Simulation summary

Crystal	Space group	System	Functional	Remark	Electron effective mass [m0]
WMo4S4Se6	Cm	sheet, 2 layers	r2SCAN meta-GGA	-	0.47
In3P2Sb	Cmc21, #36	-	HISS+SOC	-	0.07
HfZrSe4I4	P1, #1	-	vdW-DF	-	1.61
BiSbV2O8	Pnc2	-	r2SCAN meta-GGA	doubtful: two programs disagree under PBEsol	1.90
ZnGa2PoTe3	Cm, #8	-	DFT-LDA	doubtful: the gap is so narrow that the bands may be inverted	0.06
Al2SiSe	I-42d, #122	-	DFT-LDA	-	0.34
Li4SrAs2	R-3m	-	GGA-PBEsol	-	0.38
HfTiSnS6	Cm, #8	2D sheet, 3 layers	rVV10	-	0.60
Mg3Hf2TiN6	C2/m, #12	-	r2SCAN meta-GGA	-	0.46
PbCdSn2Se2S2	C2/m	-	LDA (VWN)	doubtful: the gap is so narrow that the bands may be inverted	0.17
Sc2Ga3AlN6	Cmmm, #65	-	r2SCAN+rVV10	-	0.27
Sr3CaGe2O8	Amm2, #38	-	r2SCAN meta-GGA	-	0.42
FrPbCO3F	P-6m2, #187	-	r2SCAN+rVV10	-	0.53
BeZn2TeSe2	Cm, #8	-	GLLB-SC	-	0.15
B5P2AsBiSb	P1	-	rSCAN	-	0.28
InAl4AsSb2P2	Imm2	-	GGA-PBEsol	doubtful	0.36
CaSn2Br6	C2/m	sheet, 3 layers	rVV10	-	0.42
FeOs3In12	Amm2, #38	-	GGA-PBEsol	doubtful: the gap is so narrow that the bands may be inverted	0.83
SnSSe	C2/m, #12	2D sheet, 1 layer	r2SCAN+D3(BJ)-ATM	-	0.34
9R-BaSiO3	-	-	revTPSS	-	0.40
Be2H3BO5	P1, #1	-	rVV10	-	0.53
ScSbSe2S	Pm, #6	-	r2SCAN+rVV10	-	0.68
Mg5Zn7Ge6O24	P1, #1	-	r2SCAN meta-GGA	-	0.35
Li2BaSiTe4	I-42m, #121	-	r2SCAN+SOC	-	0.35